crystal & space group & system & theory & remark & ΔE$_{f}$ [eV atom⁻¹] \\
\hline
orthorhombic Rh$_{2}$Cu$_{3}$Ni$_{3}$ & Pmmm & 1/1 SL & PET-OMat-S (machine-learned potential) & - & 0.07 \\
rhombohedral Sb$_{3}$Te$_{2}$ & R-3m & - & SCAN+rVV10 & doubtful: it includes the strain energy of another functional's geometry & -0.01 \\
hexagonal TaPt$_{3}$ & P-6m2 & - & mBEEF & doubtful: it includes the strain energy of another functional's geometry & -0.33 \\
trigonal Na$_{2}$SrSe$_{2}$ & P-3m1 & - & SOGGA & - & -1.37 \\
orthorhombic WCrNi & Imma & - & r2SCAN-L & doubtful: it includes the strain energy of another functional's geometry & 0.08 \\
tetragonal FeCoNi$_{2}$ & P4/mmm & - & WC & doubtful: it includes the strain energy of another functional's geometry & -0.07 \\
tetragonal SnMoO$_{4}$ & I4$_{1}$md & - & WC & doubtful: it includes the strain energy of another functional's geometry & -1.73 \\
NiAuAg2 & R3m & - & GGA-PBEsol & - & 0.11 \\
trigonal V$_{4}$InGaC$_{2}$ & P-3m1 & 2/2 SL & r²SCAN & - & -0.53 \\
Sr2Ag2Pd2ZnGe3 & P2 & 2 + 2 superlattice & GGA-PBEsol & - & -0.51 \\
tetragonal SrMg$_{2}$Sn$_{2}$ & I4/mmm & - & PET-OMat-S (machine-learned potential) & - & -0.43 \\
orthorhombic La$_{2}$Ni$_{2}$Au & Cmmm & - & r²SCAN & - & -0.54 \\
hexagonal Zr$_{3}$Pb & P6$_{3}$/mmc & - & r²SCAN & - & -0.22 \\
orthorhombic LaSc$_{3}$As$_{2}$P$_{2}$ & Cmm2 & 2/2 SL & MACE-MPA-0 (machine-learned potential) & - & -1.40 \\
hexagonal ScGa$_{2}$ & P6/mmm & - & GGA-PBEsol & - & -0.61 \\
orthorhombic Fe$_{3}$Co & Pmmn & - & PET-OMat-S (machine-learned potential) & - & 0.06 \\